Simulation summary

## monoclinic HfTaS2Se2 (Pm, No. 6), two-dimensional structure, 1 layer
optB88-vdW results
remark: doubtful
WF: 5.30 eV

## trigonal WMoS3Se (P3m1, No. 156), As_Se defect, 1 in 4
LDA results
computed largest spacing between adjacent energy levels near the Fermi level: 0.601 eV
computed occupied-unoccupied gap: 0.000 eV

## HfPtS2Se2 (Pm)
r²SCAN+D3(BJ) results
a: 5.955 Å
b-axis lattice constant: 3.653 Å
cell length c: 6.013 Å

## Li3As (Pm-3m), (111) surface, 11.4 Å film
RPBE results
electronic DOS in a window of about ±0.2 eV centered on the Fermi energy: 0.428 states/eV per atom

## rhombohedral ScAlSb2(11-20) surface (R3m, No. 160), 8.9 Å film
SCAN results
remark: doubtful: it includes the strain energy of another functional's geometry
surface energy: 0.50 J m⁻²

## orthorhombic CdBiS2Cl(001) surface (Pnma, No. 62), 12.5 Å film
SevenNet-0 (machine-learned potential) results
surface energy: 0.26 J m⁻²

## trigonal Ga3Al3N5P (P3m1, No. 156), Vac_N (q = 0) defect (site 5 of 5), 36-atom cell
r2SCAN results
electronic DOS in a window of about ±0.4 eV centered on the Fermi energy: 0.135 states/eV per atom

## tetragonal Cu2GeSe4(101) surface (I-42m, No. 121), 14.3 Å film
LDA results
remark: doubtful: it includes the strain energy of another functional's geometry
surface energy: 0.46 J m⁻²